Computed values

Calculations on rhombohedral Al₂GaIn₄P₇ (R3m, rhombohedral) (at p = 2 GPa) with SCAN yield a hole mass (harmonic mean over directions) of 0.274 m_e. Calculations on Mg6ZnO7 (R-3m) (+2% uniaxial strain along [11-20], other dimensions held) with HSE06+D4 yield a computed band gap of 5.23 eV. Calculations on Ni3Cu3Sn2 (R-3m) (at 2.5 GPa) with PBE yield a density of states within about 0.2 eV of the Fermi level of 0.426 states/eV per atom. With r²SCAN, we obtain for monoclinic WTaTiSi₆ (P2, monoclinic) (+1.5% [001] uniaxial strain) a volume of 14.0 Å³ per atom. Calculations on orthorhombic In₂NiCo₃ (Amm2, orthorhombic) with PBEsol yield an energy of formation of 0.14 eV per atom. Calculations on W4AlNi (R-3m) with PBEsol yield a density of 13.57 g/cm³, a mean distance to the nearest neighbour of 2.549 Å, a lattice constant a of 3.789 Å, a lattice constant c of 24.24 Å and a mean distance from the Al site to its 8 nearest neighbours of 2.677 Å. With PBEsol, we obtain for rhombohedral ordered Sn₀.₂₅Ge₀.₇₅ (R3m, rhombohedral) (-0.5% equibiaxial strain in (0001)) a volume of 25.5 Å³ per atom. With MACE-MPA-0 (machine-learned potential), we obtain for tetragonal LuSi₂NbO₈ (I-4m2, tetragonal) a bulk modulus of 198 GPa. With PBEsol, we obtain for a sheet of W2MoS3Se3 (-1.2% uniaxial strain in its plane, at right angles to a shortest lattice vector) a lattice constant a of 3.214 Å, a lattice constant b of 16.43 Å, a mean distance to the nearest neighbour of 2.427 Å, a height between the outermost atoms of 3.437 Å, a shortest distance from W to its first shell of neighbours of 2.376 Å and a longest distance from W to its first shell of neighbours of 2.523 Å. With RPBE, we obtain for cubic barium titanate (+2.4% equibiaxial strain in (001)) a computed smallest direct gap of 1.776 eV. Experiment gives unstrained BaTiO3 (Pm-3m) a band gap of 3.41 eV (thermal gap from high-temperature equilibrium conductivity (above 600 C), conductivity minimum vs PO2). With PBEsol, we obtain for hexagonal Pd₁₀YNa (P6/mmm, hexagonal) a volume of 17.2 Å³ per atom. With PBE, we obtain for monoclinic AlY₂BN₄ (Cm, monoclinic) (at p = 5 GPa) a volume of 12.7 Å³ per atom. Calculations on hexagonal ReNbS₄ (P-6m2, hexagonal) with PBE+D3(BJ) yield a density of 6.357 g/cm³, a mean distance to the nearest neighbour of 2.425 Å, a lattice constant a of 3.255 Å, a lattice constant c of 11.59 Å and a mean distance from the Nb site to its 6 nearest neighbours of 2.455 Å. With PBEsol, we obtain for Ga3AsP2O12 (C2) (+1.6% biaxial strain in the (001) plane, other dimensions held) an energy relative to the unstrained cell of 0.927 meV/atom and a mean in-plane stress, positive in tension of 1.117 GPa. Calculations on monoclinic PbSnCs₂Cl₃Br₃ (Pm, monoclinic) (at p = 4.5 GPa) with PBE yield a mean electron mass of 0.22 electron masses. With PBE, we obtain for ScFe2Ge2 (Pbcm) a largest spin moment on one atom of 1.980 μB. With PBEsol, we obtain for Na2BaNCl (P4/mmm) a volume of 23.9 Å³ per atom. Calculations on tetragonal AgLi₃O₃ (P4₂/mnm, tetragonal) with HSE06 yield a computed band gap of 2.75 eV. With PET-OMat-S (machine-learned potential), we obtain for monoclinic Zr₂HfCN₂ (C2, monoclinic) (+1.2% [010] uniaxial strain) an energy relative to the unstrained cell of 1.844 meV/atom and a uniaxial stress, positive in tension of 4.038 GPa. With PBE, we obtain for orthorhombic ordered SnS₀.₂₅Se₀.₃₇₅Te₀.₃₇₅ (Pmm2, orthorhombic) (+2% equibiaxial strain in (010)) a volume of 30.5 Å³ per atom. With PBEsol, we obtain for orthorhombic ordered In₀.₅Al₀.₅As₀.₅P₀.₅ (Pmm2, orthorhombic) (-3% equibiaxial strain in (001)) a computed band gap of 0.81 eV. Calculations on hexagonal barium carbonate (BaCO₃) (P6₃/mmc, hexagonal) with HSE06@PBE yield a computed band gap of 5.84 eV. With PBEsol, we obtain for an atomically thin sheet of ordered NbS₁.₅Se₀.₅ a work function of 5.95 eV. With LDA, we obtain for monoclinic NbGaTe₄ (P2/m, monoclinic) a density of states within about 0.2 eV of the Fermi level of 0.554 states/eV per atom.